1. gaseous WOCl4, p = 10 Pa, p(N2) = 100 Pa: unimolecular rate theory on CCSD(T)//PBE0-D3(BJ) (remark: the same calculation in ωB97M-V missed its lab check on main-group rates) log10(k_max / s⁻¹) for total one-step unimolecular decomposition at 100 °C, with k_max an upper bound -20.4, log10(k_max / s⁻¹) for total one-step unimolecular decomposition at 200 °C, with k_max an upper bound -12.6, log10(k_max / s⁻¹) for total one-step unimolecular decomposition at 300 °C, with k_max an upper bound -7.8, log10(k_max / s⁻¹) for total one-step unimolecular decomposition at 400 °C, with k_max an upper bound -4.6, temperature for an upper-limit total one-step unimolecular decomposition rate of 0.01 s⁻¹ 515 °C
2. gaseous Al(iPr-amd)Cl2, 10 Pa in 100 Pa of N2, iPr-amd: N,N'-diisopropylacetamidinate: unimolecular rate theory on CCSD(T)//PBE0-D3(BJ) (remark: the same calculation in ωB97M-V missed its lab check on main-group rates) log10(k_max / s⁻¹) for total one-step unimolecular decomposition at 100 °C, with k_max an upper bound -22.4, log10(k_max / s⁻¹) for total one-step unimolecular decomposition at 200 °C, with k_max an upper bound -13.8, log10(k_max / s⁻¹) for total one-step unimolecular decomposition at 300 °C, with k_max an upper bound -7.8, log10(k_max / s⁻¹) for total one-step unimolecular decomposition at 400 °C, with k_max an upper bound -3.6, temperature for an upper-limit total one-step unimolecular decomposition rate of 0.01 s⁻¹ 450 °C
3. gaseous CH3CH2CH2CH2CH3, p = 10 Pa, p(N2) = 100 Pa: unimolecular rate theory on ωB97M-V//PBE0-D3(BJ) (remark: this method missed its lab check on main-group rates; faster routes may be missing) log10(k_max / s⁻¹) for total one-step unimolecular decomposition at 100 °C, with k_max an upper bound -30.4, log10(k_max / s⁻¹) for total one-step unimolecular decomposition at 200 °C, with k_max an upper bound -19.5, log10(k_max / s⁻¹) for total one-step unimolecular decomposition at 300 °C, with k_max an upper bound -12.4, log10(k_max / s⁻¹) for total one-step unimolecular decomposition at 400 °C, with k_max an upper bound -7.4, temperature for an upper-limit total one-step unimolecular decomposition rate of 0.01 s⁻¹ 560 °C
4. gaseous CH2NCCH, p = 10 Pa, p(N2) = 100 Pa: unimolecular rate theory on ωB97M-V//PBE0-D3(BJ) (remark: this method missed its lab check on main-group rates; faster routes may be missing) log10(k_max / s⁻¹) for total one-step unimolecular decomposition at 100 °C, with k_max an upper bound -41.6, log10(k_max / s⁻¹) for total one-step unimolecular decomposition at 200 °C, with k_max an upper bound -29.2, log10(k_max / s⁻¹) for total one-step unimolecular decomposition at 300 °C, with k_max an upper bound -21.2, log10(k_max / s⁻¹) for total one-step unimolecular decomposition at 400 °C, with k_max an upper bound -15.6
5. gaseous CH3CH(CH3)NCHCHO, p = 10 Pa, p(N2) = 100 Pa: unimolecular rate theory on r2SCAN-D4//PBE0-D3(BJ) (remark: the same calculation in ωB97M-V missed its lab check on main-group rates; faster routes may be missing) log10(k_max / s⁻¹) for total one-step unimolecular decomposition at 100 °C, with k_max an upper bound -15.3, log10(k_max / s⁻¹) for total one-step unimolecular decomposition at 200 °C, with k_max an upper bound -8.1, log10(k_max / s⁻¹) for total one-step unimolecular decomposition at 300 °C, with k_max an upper bound -3.3, log10(k_max / s⁻¹) for total one-step unimolecular decomposition at 400 °C, with k_max an upper bound 0.0, temperature for an upper-limit total one-step unimolecular decomposition rate of 0.01 s⁻¹ 335 °C
6. gaseous ZrI4, p = 10 Pa, p(N2) = 100 Pa: unimolecular rate theory on r2SCAN-D4//PBE0-D3(BJ) (remark: the same calculation in ωB97M-V missed its lab check on main-group rates) log10(k_max / s⁻¹) for total one-step unimolecular decomposition at 100 °C, with k_max an upper bound -28.6, log10(k_max / s⁻¹) for total one-step unimolecular decomposition at 200 °C, with k_max an upper bound -19.3, log10(k_max / s⁻¹) for total one-step unimolecular decomposition at 300 °C, with k_max an upper bound -13.5, log10(k_max / s⁻¹) for total one-step unimolecular decomposition at 400 °C, with k_max an upper bound -9.5, temperature for an upper-limit total one-step unimolecular decomposition rate of 0.01 s⁻¹ 760 °C
7. gaseous CH3CH2CCH, 10 Pa in 100 Pa of N2: unimolecular rate theory on ωB97M(2)//PBE0-D3(BJ) (remark: the same calculation in ωB97M-V missed its lab check on main-group rates; faster routes may be missing) log10(k_max / s⁻¹) for total one-step unimolecular decomposition at 100 °C, with k_max an upper bound -28.7, log10(k_max / s⁻¹) for total one-step unimolecular decomposition at 200 °C, with k_max an upper bound -18.8, log10(k_max / s⁻¹) for total one-step unimolecular decomposition at 300 °C, with k_max an upper bound -12.3, log10(k_max / s⁻¹) for total one-step unimolecular decomposition at 400 °C, with k_max an upper bound -7.7, temperature for an upper-limit total one-step unimolecular decomposition rate of 0.01 s⁻¹ 605 °C
8. gaseous Co(Me-amd)2, 10 Pa in 100 Pa of N2, Me-amd: N,N'-dimethylacetamidinate: unimolecular rate theory on ωB97M-V//PBE0-D3(BJ) (remark: this method missed its lab check on main-group rates; a ground state's spin is unsure) log10(k_max / s⁻¹) for total one-step unimolecular decomposition at 100 °C, with k_max an upper bound -16.8, log10(k_max / s⁻¹) for total one-step unimolecular decomposition at 200 °C, with k_max an upper bound -9.0, log10(k_max / s⁻¹) for total one-step unimolecular decomposition at 300 °C, with k_max an upper bound -3.9, log10(k_max / s⁻¹) for total one-step unimolecular decomposition at 400 °C, with k_max an upper bound -0.4, temperature for an upper-limit total one-step unimolecular decomposition rate of 0.01 s⁻¹ 350 °C
9. gaseous Rh(MeCp)(chd), 10 Pa in 100 Pa of N2, chd: 1,3-cyclohexadiene: unimolecular rate theory on CCSD(T)//PBE0-D3(BJ) (remark: the same calculation in ωB97M-V missed its lab check on main-group rates; faster routes may be missing; the fastest channel needs a change of spin, so may be far slower) log10(k_max / s⁻¹) for total one-step unimolecular decomposition at 100 °C, with k_max an upper bound -29.9, log10(k_max / s⁻¹) for total one-step unimolecular decomposition at 200 °C, with k_max an upper bound -19.2, log10(k_max / s⁻¹) for total one-step unimolecular decomposition at 300 °C, with k_max an upper bound -12.2, log10(k_max / s⁻¹) for total one-step unimolecular decomposition at 400 °C, with k_max an upper bound -7.3, temperature for an upper-limit total one-step unimolecular decomposition rate of 0.01 s⁻¹ 555 °C
10. gaseous Cu(acac)2, 10 Pa in 100 Pa of N2, acac: acetylacetonate: unimolecular rate theory on ωB97M-V//PBE0-D3(BJ) (remark: this method missed its lab check on main-group rates) log10(k_max / s⁻¹) for total one-step unimolecular decomposition at 100 °C, with k_max an upper bound -18.4, log10(k_max / s⁻¹) for total one-step unimolecular decomposition at 200 °C, with k_max an upper bound -11.2, log10(k_max / s⁻¹) for total one-step unimolecular decomposition at 300 °C, with k_max an upper bound -6.0, log10(k_max / s⁻¹) for total one-step unimolecular decomposition at 400 °C, with k_max an upper bound -2.1, temperature for an upper-limit total one-step unimolecular decomposition rate of 0.01 s⁻¹ 405 °C
11. gaseous H2, p = 10 Pa, p(N2) = 100 Pa: unimolecular rate theory on ωB97M(2)//PBE0-D3(BJ) (remark: the same calculation in ωB97M-V missed its lab check on main-group rates) log10(k_max / s⁻¹) for total one-step unimolecular decomposition at 100 °C, with k_max an upper bound -52.4, log10(k_max / s⁻¹) for total one-step unimolecular decomposition at 200 °C, with k_max an upper bound -39.8, log10(k_max / s⁻¹) for total one-step unimolecular decomposition at 300 °C, with k_max an upper bound -31.6, log10(k_max / s⁻¹) for total one-step unimolecular decomposition at 400 °C, with k_max an upper bound -25.8
12. gaseous PtF5, p = 10 Pa, p(N2) = 100 Pa: unimolecular rate theory on ωB97M(2)//PBE0-D3(BJ) (remark: the same calculation in ωB97M-V missed its lab check on main-group rates; spin-orbit coupling is treated only roughly) log10(k_max / s⁻¹) for total one-step unimolecular decomposition at 100 °C, with k_max an upper bound -3.5, log10(k_max / s⁻¹) for total one-step unimolecular decomposition at 200 °C, with k_max an upper bound -0.2, log10(k_max / s⁻¹) for total one-step unimolecular decomposition at 300 °C, with k_max an upper bound 1.8, log10(k_max / s⁻¹) for total one-step unimolecular decomposition at 400 °C, with k_max an upper bound 3.2, temperature for an upper-limit total one-step unimolecular decomposition rate of 0.01 s⁻¹ 140 °C
13. gaseous CH3CH2CH2N(CH3)CH3, p = 10 Pa, p(N2) = 100 Pa: unimolecular rate theory on PBE0-D3(BJ) (remark: the same calculation in ωB97M-V missed its lab check on main-group rates) log10(k_max / s⁻¹) for total one-step unimolecular decomposition at 100 °C, with k_max an upper bound -22.7, log10(k_max / s⁻¹) for total one-step unimolecular decomposition at 200 °C, with k_max an upper bound -13.5, log10(k_max / s⁻¹) for total one-step unimolecular decomposition at 300 °C, with k_max an upper bound -7.5, log10(k_max / s⁻¹) for total one-step unimolecular decomposition at 400 °C, with k_max an upper bound -3.3, temperature for an upper-limit total one-step unimolecular decomposition rate of 0.01 s⁻¹ 440 °C
14. gaseous CH3NH2, p = 10 Pa, p(N2) = 100 Pa: unimolecular rate theory on ωB97M(2)//PBE0-D3(BJ) (remark: the same calculation in ωB97M-V missed its lab check on main-group rates) log10(k_max / s⁻¹) for total one-step unimolecular decomposition at 100 °C, with k_max an upper bound -33.7, log10(k_max / s⁻¹) for total one-step unimolecular decomposition at 200 °C, with k_max an upper bound -23.5, log10(k_max / s⁻¹) for total one-step unimolecular decomposition at 300 °C, with k_max an upper bound -16.8, log10(k_max / s⁻¹) for total one-step unimolecular decomposition at 400 °C, with k_max an upper bound -12.2
15. gaseous cyclo[C(CCH)CHCHCHCHCH], p = 10 Pa, p(N2) = 100 Pa: unimolecular rate theory on r2SCAN-D4//PBE0-D3(BJ) (remark: the same calculation in ωB97M-V missed its lab check on main-group rates; faster routes may be missing) log10(k_max / s⁻¹) for total one-step unimolecular decomposition at 100 °C, with k_max an upper bound -45.5, log10(k_max / s⁻¹) for total one-step unimolecular decomposition at 200 °C, with k_max an upper bound -32.2, log10(k_max / s⁻¹) for total one-step unimolecular decomposition at 300 °C, with k_max an upper bound -23.5, log10(k_max / s⁻¹) for total one-step unimolecular decomposition at 400 °C, with k_max an upper bound -17.4
16. gaseous ZrCpCl3, p = 10 Pa, p(N2) = 100 Pa: unimolecular rate theory on PBE0-D3(BJ) (remark: the same calculation in ωB97M-V missed its lab check on main-group rates) log10(k_max / s⁻¹) for total one-step unimolecular decomposition at 100 °C, with k_max an upper bound -37.7, log10(k_max / s⁻¹) for total one-step unimolecular decomposition at 200 °C, with k_max an upper bound -25.7, log10(k_max / s⁻¹) for total one-step unimolecular decomposition at 300 °C, with k_max an upper bound -17.9, log10(k_max / s⁻¹) for total one-step unimolecular decomposition at 400 °C, with k_max an upper bound -12.4, temperature for an upper-limit total one-step unimolecular decomposition rate of 0.01 s⁻¹ 740 °C
17. gaseous Rh(Me-amd)(CO)2, 10 Pa in 100 Pa of N2, Me-amd: N,N'-dimethylacetamidinate: unimolecular rate theory on CCSD(T)//PBE0-D3(BJ) (remark: the same calculation in ωB97M-V missed its lab check on main-group rates) log10(k_max / s⁻¹) for total one-step unimolecular decomposition at 100 °C, with k_max an upper bound -11.8, log10(k_max / s⁻¹) for total one-step unimolecular decomposition at 200 °C, with k_max an upper bound -5.5, log10(k_max / s⁻¹) for total one-step unimolecular decomposition at 300 °C, with k_max an upper bound -1.4, log10(k_max / s⁻¹) for total one-step unimolecular decomposition at 400 °C, with k_max an upper bound 1.5, temperature for an upper-limit total one-step unimolecular decomposition rate of 0.01 s⁻¹ 280 °C
18. gaseous Mo(C6H6)2, p = 10 Pa, p(N2) = 100 Pa: unimolecular rate theory on CCSD(T)//PBE0-D3(BJ) (remark: the same calculation in ωB97M-V missed its lab check on main-group rates) log10(k_max / s⁻¹) for total one-step unimolecular decomposition at 100 °C, with k_max an upper bound -32.1, log10(k_max / s⁻¹) for total one-step unimolecular decomposition at 200 °C, with k_max an upper bound -21.3, log10(k_max / s⁻¹) for total one-step unimolecular decomposition at 300 °C, with k_max an upper bound -14.3, log10(k_max / s⁻¹) for total one-step unimolecular decomposition at 400 °C, with k_max an upper bound -9.4, temperature for an upper-limit total one-step unimolecular decomposition rate of 0.01 s⁻¹ 645 °C
19. gaseous CH2CHCCH, 10 Pa in 100 Pa of N2: unimolecular rate theory on ωB97M(2)//PBE0-D3(BJ) (remark: the same calculation in ωB97M-V missed its lab check on main-group rates; faster routes may be missing) log10(k_max / s⁻¹) for total one-step unimolecular decomposition at 100 °C, with k_max an upper bound -42.5, log10(k_max / s⁻¹) for total one-step unimolecular decomposition at 200 °C, with k_max an upper bound -29.9, log10(k_max / s⁻¹) for total one-step unimolecular decomposition at 300 °C, with k_max an upper bound -21.7, log10(k_max / s⁻¹) for total one-step unimolecular decomposition at 400 °C, with k_max an upper bound -15.9
20. gaseous Al(acac)I2, 10 Pa in 100 Pa of N2, acac: acetylacetonate: unimolecular rate theory on CCSD(T)//PBE0-D3(BJ) (remark: the same calculation in ωB97M-V missed its lab check on main-group rates; faster routes may be missing) log10(k_max / s⁻¹) for total one-step unimolecular decomposition at 100 °C, with k_max an upper bound -28.2, log10(k_max / s⁻¹) for total one-step unimolecular decomposition at 200 °C, with k_max an upper bound -18.3, log10(k_max / s⁻¹) for total one-step unimolecular decomposition at 300 °C, with k_max an upper bound -12.6, log10(k_max / s⁻¹) for total one-step unimolecular decomposition at 400 °C, with k_max an upper bound -8.6, temperature for an upper-limit total one-step unimolecular decomposition rate of 0.01 s⁻¹ 670 °C
21. gaseous PtF2, p = 10 Pa, p(N2) = 100 Pa: unimolecular rate theory on CCSD(T)//PBE0-D3(BJ) (remark: the same calculation in ωB97M-V missed its lab check on main-group rates; spin-orbit coupling is treated only roughly) log10(k_max / s⁻¹) for total one-step unimolecular decomposition at 100 °C, with k_max an upper bound -48.7, log10(k_max / s⁻¹) for total one-step unimolecular decomposition at 200 °C, with k_max an upper bound -36.2, log10(k_max / s⁻¹) for total one-step unimolecular decomposition at 300 °C, with k_max an upper bound -28.0, log10(k_max / s⁻¹) for total one-step unimolecular decomposition at 400 °C, with k_max an upper bound -22.3
22. gaseous BH2N(C(CH3)(NCH3))(CH3), p = 10 Pa, p(N2) = 100 Pa: unimolecular rate theory on PBE0-D3(BJ) (remark: the same calculation in ωB97M-V missed its lab check on main-group rates; faster routes may be missing) log10(k_max / s⁻¹) for total one-step unimolecular decomposition at 100 °C, with k_max an upper bound -23.1, log10(k_max / s⁻¹) for total one-step unimolecular decomposition at 200 °C, with k_max an upper bound -14.4, log10(k_max / s⁻¹) for total one-step unimolecular decomposition at 300 °C, with k_max an upper bound -8.8, log10(k_max / s⁻¹) for total one-step unimolecular decomposition at 400 °C, with k_max an upper bound -4.8, temperature for an upper-limit total one-step unimolecular decomposition rate of 0.01 s⁻¹ 495 °C
23. gaseous Co(acac)3, 10 Pa in 100 Pa of N2, acac: acetylacetonate: unimolecular rate theory on ωB97M(2)//PBE0-D3(BJ) (remark: the same calculation in ωB97M-V missed its lab check on main-group rates; the fastest channel needs a change of spin, so may be far slower) log10(k_max / s⁻¹) for total one-step unimolecular decomposition at 100 °C, with k_max an upper bound -12.5, log10(k_max / s⁻¹) for total one-step unimolecular decomposition at 200 °C, with k_max an upper bound -4.9, log10(k_max / s⁻¹) for total one-step unimolecular decomposition at 300 °C, with k_max an upper bound 0.1, log10(k_max / s⁻¹) for total one-step unimolecular decomposition at 400 °C, with k_max an upper bound 3.5, temperature for an upper-limit total one-step unimolecular decomposition rate of 0.01 s⁻¹ 255 °C
24. gaseous CH3CH(CH3)NC(CH3)NC(CH3)CH3, p = 10 Pa, p(N2) = 100 Pa: unimolecular rate theory on CCSD(T)//PBE0-D3(BJ) (remark: the same calculation in ωB97M-V missed its lab check on main-group rates; faster routes may be missing) log10(k_max / s⁻¹) for total one-step unimolecular decomposition at 100 °C, with k_max an upper bound -24.4, log10(k_max / s⁻¹) for total one-step unimolecular decomposition at 200 °C, with k_max an upper bound -14.9, log10(k_max / s⁻¹) for total one-step unimolecular decomposition at 300 °C, with k_max an upper bound -8.6, log10(k_max / s⁻¹) for total one-step unimolecular decomposition at 400 °C, with k_max an upper bound -4.3, temperature for an upper-limit total one-step unimolecular decomposition rate of 0.01 s⁻¹ 465 °C
25. gaseous CF2CO, p = 10 Pa, p(N2) = 100 Pa: unimolecular rate theory on PBE0-D3(BJ) (remark: the same calculation in ωB97M-V missed its lab check on main-group rates; faster routes may be missing) log10(k_max / s⁻¹) for total one-step unimolecular decomposition at 100 °C, with k_max an upper bound 2.7, log10(k_max / s⁻¹) for total one-step unimolecular decomposition at 200 °C, with k_max an upper bound 4.1, log10(k_max / s⁻¹) for total one-step unimolecular decomposition at 300 °C, with k_max an upper bound 4.9, log10(k_max / s⁻¹) for total one-step unimolecular decomposition at 400 °C, with k_max an upper bound 5.4
26. gaseous IrF6, p = 10 Pa, p(N2) = 100 Pa: unimolecular rate theory on r2SCAN-D4//PBE0-D3(BJ) (remark: the same calculation in ωB97M-V missed its lab check on main-group rates) log10(k_max / s⁻¹) for total one-step unimolecular decomposition at 100 °C, with k_max an upper bound -31.7, log10(k_max / s⁻¹) for total one-step unimolecular decomposition at 200 °C, with k_max an upper bound -21.1, log10(k_max / s⁻¹) for total one-step unimolecular decomposition at 300 °C, with k_max an upper bound -14.2, log10(k_max / s⁻¹) for total one-step unimolecular decomposition at 400 °C, with k_max an upper bound -9.4, temperature for an upper-limit total one-step unimolecular decomposition rate of 0.01 s⁻¹ 680 °C
27. gaseous RhI3, p = 10 Pa, p(N2) = 100 Pa: unimolecular rate theory on CCSD(T)//PBE0-D3(BJ) (remark: the same calculation in ωB97M-V missed its lab check on main-group rates; the fastest channel needs a change of spin, so may be far slower; a large T1 diagnostic; the program warned about an electronic state; a ground state's spin is unsure) log10(k_max / s⁻¹) for total one-step unimolecular decomposition at 100 °C, with k_max an upper bound -13.9, log10(k_max / s⁻¹) for total one-step unimolecular decomposition at 200 °C, with k_max an upper bound -8.6, log10(k_max / s⁻¹) for total one-step unimolecular decomposition at 300 °C, with k_max an upper bound -5.2, log10(k_max / s⁻¹) for total one-step unimolecular decomposition at 400 °C, with k_max an upper bound -2.9, temperature for an upper-limit total one-step unimolecular decomposition rate of 0.01 s⁻¹ 450 °C
28. gaseous PtI2, p = 10 Pa, p(N2) = 100 Pa: unimolecular rate theory on CCSD(T)//PBE0-D3(BJ) (remark: the same calculation in ωB97M-V missed its lab check on main-group rates; a large T1 diagnostic; the program warned about an electronic state; spin-orbit coupling is treated only roughly) log10(k_max / s⁻¹) for total one-step unimolecular decomposition at 100 °C, with k_max an upper bound -19.6, log10(k_max / s⁻¹) for total one-step unimolecular decomposition at 200 °C, with k_max an upper bound -13.4, log10(k_max / s⁻¹) for total one-step unimolecular decomposition at 300 °C, with k_max an upper bound -9.3, log10(k_max / s⁻¹) for total one-step unimolecular decomposition at 400 °C, with k_max an upper bound -6.5, temperature for an upper-limit total one-step unimolecular decomposition rate of 0.01 s⁻¹ 675 °C
29. gaseous Al(acac)Cl2, 10 Pa in 100 Pa of N2, acac: acetylacetonate: unimolecular rate theory on r2SCAN-D4//PBE0-D3(BJ) (remark: the same calculation in ωB97M-V missed its lab check on main-group rates; faster routes may be missing) log10(k_max / s⁻¹) for total one-step unimolecular decomposition at 100 °C, with k_max an upper bound -29.4, log10(k_max / s⁻¹) for total one-step unimolecular decomposition at 200 °C, with k_max an upper bound -18.7, log10(k_max / s⁻¹) for total one-step unimolecular decomposition at 300 °C, with k_max an upper bound -11.7, log10(k_max / s⁻¹) for total one-step unimolecular decomposition at 400 °C, with k_max an upper bound -6.9, temperature for an upper-limit total one-step unimolecular decomposition rate of 0.01 s⁻¹ 600 °C
30. gaseous Ru(dmpd)2, 10 Pa in 100 Pa of N2, dmpd: 2,4-dimethylpentadienyl: unimolecular rate theory on CCSD(T)//PBE0-D3(BJ) (remark: the same calculation in ωB97M-V missed its lab check on main-group rates) log10(k_max / s⁻¹) for total one-step unimolecular decomposition at 100 °C, with k_max an upper bound -36.6, log10(k_max / s⁻¹) for total one-step unimolecular decomposition at 200 °C, with k_max an upper bound -24.2, log10(k_max / s⁻¹) for total one-step unimolecular decomposition at 300 °C, with k_max an upper bound -16.2, log10(k_max / s⁻¹) for total one-step unimolecular decomposition at 400 °C, with k_max an upper bound -10.5, temperature for an upper-limit total one-step unimolecular decomposition rate of 0.01 s⁻¹ 660 °C
31. gaseous HfCl3, p = 10 Pa, p(N2) = 100 Pa: unimolecular rate theory on ωB97M(2)//PBE0-D3(BJ) (remark: the same calculation in ωB97M-V missed its lab check on main-group rates) log10(k_max / s⁻¹) for total one-step unimolecular decomposition at 100 °C, with k_max an upper bound -54.8, log10(k_max / s⁻¹) for total one-step unimolecular decomposition at 200 °C, with k_max an upper bound -40.4, log10(k_max / s⁻¹) for total one-step unimolecular decomposition at 300 °C, with k_max an upper bound -31.1, log10(k_max / s⁻¹) for total one-step unimolecular decomposition at 400 °C, with k_max an upper bound -24.7
32. gaseous AlH2(hfac), 10 Pa in 100 Pa of N2, hfac: hexafluoroacetylacetonate: unimolecular rate theory on r2SCAN-D4//PBE0-D3(BJ) (remark: the same calculation in ωB97M-V missed its lab check on main-group rates) log10(k_max / s⁻¹) for total one-step unimolecular decomposition at 100 °C, with k_max an upper bound -20.3, log10(k_max / s⁻¹) for total one-step unimolecular decomposition at 200 °C, with k_max an upper bound -12.6, log10(k_max / s⁻¹) for total one-step unimolecular decomposition at 300 °C, with k_max an upper bound -7.5, log10(k_max / s⁻¹) for total one-step unimolecular decomposition at 400 °C, with k_max an upper bound -4.0, temperature for an upper-limit total one-step unimolecular decomposition rate of 0.01 s⁻¹ 470 °C